Computed values

With r2SCAN, we obtain for Mg on the Sn site (MgSn) in rutile SnO₂ (M_tot = 2 μ_B at q = 0, M_tot = 1 μ_B at q = -1) (remark: the spin is unsure; a lower electronic state was found; depends on the cell's size; such energies were too low in their lab check) a classical (Franck-Condon) emission energy for radiative electron capture at charge 0 of 1.41 eV and an optical ionization energy (vertical) for hole detrapping from charge 0 of 0.37 eV. Calculations on a La–W defect pair (LaZr–WHf) in ordered Hf₀.₅Zr₀.₅O₂ (Pc, #7) (polar orthorhombic phase, Hf/Zr in alternating (001) planes, q = -1, S = 1, approx. C1 symmetry) with r2SCAN on HSE06 geometries yield a total net spin on hafnium atoms of 0.03 electrons, a total net spin on lanthanum atoms of 0.01 electrons, a total net spin on oxygen atoms of 0.44 electrons, a total net spin on tungsten atoms of 1.45 electrons and a total net spin on zirconium atoms of 0.07 electrons. Calculations on the band of the bend of OH bonded to Hf and Si (one mode per cell) at the reacting site before the step O-HfBr3* + H2O → O-HfBr2(OH)* + HBr (earlier: HfBr4 binds at O-H and loses Br as HBr) on (101) surface of α-cristobalite SiO₂ with 4.9 Q³ silanols/nm² (in-plane cell area of 1.6 nm²) with PBEsol (remark: such values missed their lab check in r2SCAN+rVV10) yield a harm. freq. of 1161 cm-1. Calculations on the reaction N(surface) + 3 HBr(g) → 3 Br(surface) + NH3(g) on (101̄0)-oriented β-phase Si₃N₄ with 3 Br in place of each of 3.0 N atoms per nm² of its originally bare surface (surface area of 1.32 nm² per cell) with rev-vdW-DF2//r2SCAN+rVV10 (remark: not checked against measurements; a rebuilt layer, which a real surface needn't reach; this coverage is unstable against its neighbours, or a lower structure was missed) yield an integral reaction energy at this coverage, averaged from zero coverage of -3.61 eV and an average ΔE of reaction over the coverage range from 2.3 per nm² to the present coverage of -0.81 eV. With harmonic transition-state theory on r2SCAN+rVV10//rev-vdW-DF2, we obtain for the reaction (CH3)2NNH2* → CH3N(CH2)NH2* + H* on Ru(0001) precovered with 5.9 CH3 per nm² (1.02 nm² cell) (remark: the same calculation in rev-vdW-DF2 missed its lab check on clean surfaces' barriers; may be too fast, as any rise to the separated fragments isn't counted) a log10 of the forward rate constant in s⁻¹ at 200 °C of 8.8, a log10 of the forward rate constant in s⁻¹ at 300 °C of 9.3 and a log10 of the forward rate constant in s⁻¹ at 400 °C of 9.7. With rev-vdW-DF2, we obtain for an ordered monolayer of the phosphonic acid C12H24F3O3P (R-PO(OH)2 → RPO3H* + H*, R = 12,12,12-trifluorododecyl, H* on a surface anion) on pristine anatase TiO₂(101) (surface density 3.88 molecules per nm², 3 in each cell) (remark: protons moved, so the layer isn't quite the equation's product) a number of tail bonds in the gauche conformation of 0 per cell, an average number of bonds formed with the substrate of 1.33 per molecule and a mean d(O_mol–Ti_surf) of 2.09 angstrom. Calculations on a Ca–H defect pair (Ca_Ga–Hᵢ) in wurtzite GaN (charge +1, spin 1/2, about C1 symmetry, nucleus: Ca with 4 N at 2.20 to 2.28 Å, part of the defect, 2.28 Å from the atom with the most spin) with r2SCAN on HSE06 geometries yield a C_Q(⁴³Ca) of -2.10 MHz and a spin density integrated over the atom's Voronoi cell of 0.033 electrons. Calculations on a P–Sc defect pair (PC–ScSi) in 4H-SiC (P6₃mc, #186) (4H polytype, charge +1, spin 1/2, on the quasi-cubic site of C and the quasi-cubic site of Si, about Cs symmetry, nucleus: C with 3 Si at 1.83 to 1.85 Å and 1 Sc at 2.07 Å, 3.68 Å from the atom with the most spin, mean of 2 alike) with DD-PBE0 on HSE06 geometries (remark: rough, as it's sensitive to the k-mesh) yield an isotropic ¹³C hyperfine coupling constant of 1.75 MHz and a b(¹³C) (where A∥ = a + 2b) of 2.63 MHz. Calculations on the reaction H(g) + Cl* → HCl(g) (abstraction by a radical) at a surface Sn atom next to Ge on Ge(001)-(2×1):Cl (A = 2.56 nm² per surface cell) with HSE06-D3(BJ)//r2SCAN+rVV10 (remark: not checked against measurements) yield an energy of adsorption before reaction, with negative values for bound states of -0.03 eV, a reaction energy from separated reactants to separated products of -1.07 eV, an E(adsorbed products) − E(separated reactants), before desorption of -1.37 eV and an energy cost of desorbing the gaseous product from the surface of 0.30 eV. Calculations on gaseous SnBr2I (name: dibromoiodotin) with binary-encounter-Bethe (BEB) theory on G0W0 levels//ωB97X-D3(BJ) (remark: not checked against measurements) yield a Maxwellian electron-impact ionization rate coefficient at T_e = 2 eV of 8.1e-16 m³/s, a Maxwellian electron-impact ionization rate coefficient at T_e = 3 eV of 6.2e-15 m³/s, a Maxwellian electron-impact ionization rate coefficient at T_e = 5 eV of 3.6e-14 m³/s and a Maxwellian electron-impact ionization rate coefficient at T_e = 10 eV of 1.6e-13 m³/s. Calculations on randomly placed Mo atoms on Ti sites in TiSi₂ (Fddd, #70) (defect-to-lattice-site ratio 11.9:100, corresponding to 36% of the titanium positions) with PBEsol yield a g(E_F), electronic density of states per atom at the Fermi level of 0.36 states/(eV atom). With r2SCAN+rVV10, we obtain for the reaction La-O + H2 → La-H + H-O of one molecule with one La-O bond in amorphous LaAlO3 (at one 2.5 Å bond picked as typical, with the attacked La bonded to 8 O, and the leaving O to 1 Al and 3 La at angles of 92°, 98° and 104° to the bond) (remark: this method missed its lab check on reaction energies; a learned potential made the glass; other bonds change too; the search is unsure in glasses with a metal; includes a lasting rearrangement of the glass) an E(product) − E(empty glass) − E(free molecule) of 1.61 eV. Calculations on a Ga atom (bonded to 4 O; 2.55 Å from the defect) at interstitial H (charge +1; as a hydroxyl; nearest metals Ga at 2.3 Å, Zn at 2.4 Å, Ga at 2.5 Å, Ga at 2.5 Å and Zn at 2.6 Å) in amorphous Ga-Zn oxide (Ga:Zn = 2:1) with HSE06 on r2SCAN geometries (remark: such values missed their lab check; a learned potential made the glass) yield a gallium-71 quadrupolar coupling C_Q of 13.3 MHz. Calculations on an ordered monolayer of the phosphonic acid C6H2F5O3P (R-PO(OH)2 → RPO3H* + H*, R = pentafluorophenyl, H* on a surface anion) on alpha-phase Al₂O₃ with a clean exposed (0001) plane with rev-vdW-DF2 (remark: this kind of calculation missed its lab check; at one density or more, protons moved, so the layer isn't quite the equation's product; at one density or more, includes a rearrangement of the surface) yield a surface density that minimises the energy per adsorbed molecule (2.04, 2.56 and 3.41 compared) of 2.56 molecules/nm². Calculations on an intermediate of the gas-phase ligand exchange ScCl3 + Ga(CH3)3 → Sc(CH3)Cl2 + Ga(CH3)2Cl (singlet, with both the old and the new bonds) with PW6B95-D3(BJ)//ωB97X-D3(BJ) (remark: not checked against measurements) yield a H − H(separated reactants) at 298 K of -118.9 kJ/mol. Calculations on a Zn atom (bonded to 4 O and 1 H; to 4 O without the defect; 1.78 Å from the defect) at interstitial H (charge -1; as H on metal; nearest metals Ga at 1.7 Å, Zn at 1.8 Å, Zn at 2.3 Å, Ga at 2.4 Å and Ga at 3.5 Å) in a-In–Ga–Zn–O with cation ratio In:Ga:Zn = 1:1:2 with HSE06 on r2SCAN geometries (remark: such values missed their lab check; a learned potential made the glass; usually not the lowest form at this charge) yield a C_Q(⁶⁷Zn) of 14.9 MHz. Calculations on In-site-doped InGaZnO₄ (R3m, Ti/(Ti + In) = 4 at.%, N_Ti = 4.9×10²⁰ cm⁻³) (crystal with Ga and Zn in separate layers, periodic neutral dopants, undoped r2SCAN lattice, site symmetry 3m) with r2SCAN (remark: not checked against measurements) yield a mean nearest-neighbour distance of titanium of 2.017 angstrom, a minimum nearest-neighbor bond length d_min of Ti of 1.959 angstrom, a d_max(Ti–NN) of 2.074 angstrom, a Ti displacement from the substitutional site of 0.09 angstrom and an average bond length of the replaced host atom before doping of 2.188 angstrom. With ωB97M-V/SMD//B3LYP-D4, we obtain for the aqueous cleavage of the Ga-N bond of GaCl2(H2O)-NHGa(OH)2(H2O) (a cluster model of GaN) by OH⁻ (3 further explicit waters, etchant at 1 mol/L, hydrolysis) (remark: this method missed its lab check; the metal has fewer neighbors than in many solids, so may react far more easily than its film; the metal may hold too few waters; ωB97M-V's barriers on metals are below measured ones; forms with a further bridge, which can be much lower, were left out) a gas-phase electronic energy component of the Gibbs free energy of activation at 25 °C of 70.2 kJ/mol, a contribution of implicit solvation to the free energy of activation at 25 °C of -12.5 kJ/mol, a ZPE contribution to ΔG‡ at 25 °C of -2.3 kJ/mol, a thermal contribution to the activation enthalpy (excluding zero-point energy) at 25 °C of -3.0 kJ/mol and an entropy correction (-TΔS) to the Gibbs activation energy at 25 °C of 6.7 kJ/mol. Calculations on F interstitial in a monoclinic HfO₂(010) stack sandwiched between TiN(001) electrodes, with 7.5 more O atoms per nm² (sheet concentration of 9.4×10¹³ cm⁻² in monoclinic-phase HfO₂, located 10.8 Å from the electrode's outer atomic plane at interface 2) with r2SCAN (remark: one site in one model) yield a defect charge state q at the Fermi level of the electrode of -1 e, a number of electrons transferred from the defect to the electrode (Bader) of -0.35, a net Bader charge of the F atom of -0.81 e and a length of the shortest bond formed by the F atom, with Hf of 2.160 angstrom. With r2SCAN + transition-state theory with a kT/h prefactor, we obtain for a regular N site near the Si₃N₄/Si(001) interface (2.3 Å into the amorphous Si3N4 from interface 2, total charge +1, reaction: H in a bond of the channel → H on the interface's N) (remark: one path at one site in one model; not checked against measurements) a log10 of the forward rate constant (s⁻¹) from the ZPE-corrected barrier at 125 °C of -13.3, a log10 of the forward rate constant (s⁻¹) from the ZPE-corrected barrier at 400 °C of -2.4, a log10 of the backward rate constant in s⁻¹, including ZPE correction, at 125 °C of -8.0 and a log10 of the backward rate constant in s⁻¹, including ZPE correction, at 400 °C of 0.8. With TASK on r2SCAN geometries, we obtain for BP (F-43m) with O on 1.56% of the P sites (6.7×10²⁰ cm⁻³) (periodic array of neutral dopants, at the undoped r2SCAN lattice, site symmetry 3m, no spin-orbit coupling) (remark: not checked against measurements) a total moment μ_tot per dopant of 1 Bohr magnetons, a magnetic moment of the oxygen atom of 0.03 Bohr magnetons and a spin moment on the atoms adjacent to O of 0.35 Bohr magnetons. With harmonic transition-state theory on r2SCAN+rVV10//rev-vdW-DF2, we obtain for the reaction CuO(Cp)* → CuO* + (Cp)* on Cu(111) (remark: the same calculation in rev-vdW-DF2 missed its lab check on barriers) a log10 of the forward rate constant in s⁻¹ at 200 °C of 6.5, a log10 of the forward rate constant in s⁻¹ at 300 °C of 7.6, a log10 of the forward rate constant in s⁻¹ at 400 °C of 8.4 and a lg(k_rev/s⁻¹) at 300 °C, site-normalised, unit coverages of 10.2. With transition-state theory on ωB97M-V, we obtain for the gas-phase reaction SrCp2 + NH3 → SrCp(NH2) + CpH (remark: not checked against measurements; the saddle lies below the separated products; the barrier from the reactants' complex may be much higher) a common logarithm of the pseudo-unimolecular rate constant in s⁻¹ at 200 °C with the co-reactant at 100 Pa of -7.9. Calculations on the reactant complex of the gas-phase protolysis MoH2Cp2 + HBr → MoHCp2Br + H2 (spin-zero state) with PW6B95-D3(BJ)//ωB97X-D3(BJ) (remark: not checked against measurements) yield a H − H(separated reactants) at 298 K of -34.0 kJ/mol. With r2SCAN ΔSCF on r2SCAN+rVV10 geometries, we obtain for a surface Si atom (bonded to 4 Ni and Si, and to B of the adsorbate; 0.1 Å below the adsorbate-free surface's top heavy atom) beside intact adsorbed BH3 on bare NiSi(010), in the setting Pnma, whose b is the shortest axis (coverage 0.89 per nm²) (remark: its lab check passed, but had no case like this; the thin slab distorts; the surface is metastable, as it has a lower form) a Si 2p3/2 binding energy (referenced to the Fermi level, calibrated to one measured line) of 99.97 eV, a ΔBE(Si 2p3/2) vs. the substrate peak of 0.40 eV, an initial-state Si 2p3/2 chemical shift referenced to the substrate signal of 0.34 eV and a final-state (screening) contribution to the Si 2p3/2 binding energy shift from the substrate line of 0.06 eV. With PBEsol ΔSCF on HSE06 geometries, we obtain for a Si atom (bonded to 1 H at 1.71 Å and 4 Si at 2.33 to 2.53 Å; bonded to the added H; 6.3 Å into the Si from the interface) at interstitial H (charge -1; 7.3 Å into the Si from the interface) in a stack of pseudomorphic Si₀.₅Ge₀.₅/Si(001) (remark: atoms' shifts narrowly missed their lab check; one small model of the interface; the frozen core made Si's shifts 12% too large in test molecules; includes this model's interface dipole) a Si 2p core-level shift (CLS) from the mean binding energy inside the Si₀.₅Ge₀.₅ in the absence of the defect of -0.37 eV, an initial-state Si 2p CLS vs. the mean line of the defect-free Si₀.₅Ge₀.₅ interior of -0.45 eV and a Si 2p CLS, final-state term (zero at the mean line inside defect-free Si₀.₅Ge₀.₅) of 0.08 eV. Calculations on an O atom (bonded to 2 Ga and 1 Zn; 2.66 Å from the defect) at an O vacancy holding one H (charge -1; as H on metal; the missing O was bonded to 2 Ga and 1 Zn; nearest metals Ga at 1.6 Å, Ga at 1.6 Å, Zn at 2.3 Å, Ga at 2.9 Å and Ga at 3.1 Å) in amorphous gallium zinc oxide with an atomic Ga:Zn ratio of 5:1 with r2SCAN (remark: such values missed their lab check; a learned potential made the glass; metals trap two of the electrons) yield a ¹⁷O quadrupolar coupling constant C_Q of 5.70 MHz and a η_Q of 0.57. With r2SCAN+rVV10, we obtain for one Kr atom in Al₃O₃N with an amorphous structure (at one cell's bottleneck, in a ring of 5 Al, 2 N and 3 O atoms, centred 1.84 Å from the nearest atom of the undisturbed glass, closest contact Kr to N 2.47 Å, at the transition state) (remark: a learned potential made the glass; bonds of the glass change; a lower path may be missing) a Bader effective charge of krypton of -0.14 e, a Δr_max of the host atoms of 0.83 angstrom and a glass deformation energy E_def of 2.20 eV. With rev-vdW-DF2, we obtain for SiCl₃OH on the Si-terminated tetragonal WSi₂(112) surface at an initial O coverage of 12.9 atoms/nm² (in-plane cell area 1.24 nm²) (remark: this method missed its lab check on clean surfaces; the surface itself rearranges; it may split as it lands; may include a further rebuilding of the surface; it binds differently on the clean surface) an adsorption energy difference from the bare surface (positive if weaker) of -0.56 eV. With HSE06, we obtain for a Lu–Sn defect pair (LuHf–SnHf) in monoclinic HfO₂ (charge 0, spin 1/2, about C1 symmetry, nucleus: Hf with 7 O at 2.00 to 2.32 Å, 2.15 Å from the atom with the most spin) a spin density integrated over the atom's Voronoi cell of -0.015 electrons, a site-projected net spin of s character (PAW sphere) of -0.001 electrons, a N_p↑ − N_p↓ in the atom's PAW sphere of -0.001 electrons and a N_d↑ − N_d↓ in the atom's PAW sphere of -0.015 electrons. Calculations on an N vacancy near the pseudomorphic Al₀.₅Ga₀.₅N/GaN(0001) interface (4.1 Å inside the Al₀.₅Ga₀.₅N layer from interface 2, the (0001̄) N-polar face of GaN meeting Al₀.₅Ga₀.₅N, Al_2Ga_2 site) with HSE06 (remark: one site in one model; this method missed its lab check) yield an A_iso(69Ga) of the atom with the highest spin population, q = +2 of 103.9 MHz. With HSE06 on r2SCAN geometries, we obtain for an O atom (bonded to 1 In and 2 Ga; 3.04 Å from the defect) at an O vacancy (charge 0; the missing O was bonded to 3 Ga; nearest metals Ga at 1.4 Å, Ga at 1.9 Å, Ga at 2.3 Å, In at 3.4 Å and Ga at 3.7 Å) in amorphous indium gallium oxide with an atomic In:Ga ratio of 1:1 (remark: such values missed their lab check; a learned potential made the glass) a ¹⁷O quadrupolar coupling constant C_Q of 5.28 MHz.